At the PBEsol ΔSCF on r2SCAN+rVV10 geometries level, a Hf atom (in C4H12HfO4; bonded to 4 O, and to 2 Cl of the surface) of reacted Hf(OMe)4 (turned into C4H12Cl2HfO4 (with Cl2 from the slab, on Si)) on Cl/Si(100)-(2×1) (1 ML, one Cl per dimer atom) (areal coverage of 0.85 per square nanometer) (remark: its lab check passed, but had no case like this; its calibration, in a metal, may not carry over; other products may be lower; less sure for a transition metal in a compound) shows a Hf 4f7/2 binding energy (referenced to the vacuum level of the adsorbate-free surface, calibrated to one measured line) of 21.44 eV.
At the PBEsol ΔSCF on r2SCAN+rVV10 geometries level, a C atom (in C4H10Al; bonded to 2 H, C and Al) of reacted AlEt3 (split into C4H10Al (on Ni) and C2H5 (on Si)) on bare, unpassivated NiSi(010) (space group No. 62, Pnma setting, b shortest) (areal coverage of 0.89 per square nanometer) (remark: its lab check passed, but had no case like this; the thin slab distorts; the surface is metastable, as it has a lower form; other products may be lower) shows a C 1s core-electron binding energy (CEBE) from E<sub>F</sub> on a scale anchored to one measured line of 283.79 eV.
According to DFT-r2SCAN, glide by [001] on the (100) slip plane of RhAl [Pm-3m] has a magnitude of the slip displacement vector of 2.979 Å.
According to DLPNO-CCSD(T)/CBS//B3LYP-D4 plus ωB97M-V/SMD solvation with no outer waters, the aqueous half-reaction [SnCl2(OH)2(H2O)2] + 2 H⁺ + 2 e⁻ ⇌ [SnCl2(H2O)2] + 2 H2O (remark: the same calculation in ωB97M-V/SMD missed its lab check; the method's mean absolute error on like measurements is 0.29 V) has a standard half-cell reduction potential versus SHE of 0.41 V.
At the RPBE level, H-doped Σ3 (111)[1-10] symmetric tilt grain boundary of fcc Rh (area per solute atom of 0.75 nm²) (remark: only its sign in r2SCAN was checked against measurements) shows a change in Griffith work of interfacial separation per solute atom (Rice-Wang, negative if embrittling), solute at the energetically preferred site on either fracture surface of -0.77 eV.
According to DD-RSH-CAM, the Ce<sub>Ga</sub> defect in monoclinic Ga<sub>2</sub>O<sub>3</sub> (Wyckoff position 4i, 6-fold coordinated by O, average bond length 2.00 Å) (remark: less sure for a partly filled d or f shell; the host's gap may be too wide; not checked against measurements) has a (0/+) CTL above the VBM of 4.37 eV and a donor ionization energy (0/+) of 1.38 eV.
At the CCSD(T)//ωB97X-D3(BJ) level, the ion-pair process e⁻ + AgCl(N<sub>2</sub>) → [AgCl]⁻ + [N<sub>2</sub>]⁺ + e⁻ (gas phase) (remark: not checked against measurements) shows a thermochemical threshold at 0 K of 14.55 eV.
According to r2SCAN+rVV10, non-polar orthorhombic (Pbcn) HfO2 with Ce on 12.5% of the cation sites (stress-free, one quasi-random Hf28Ce4O64 cell) has a volume per cation of 36.86 Å^3.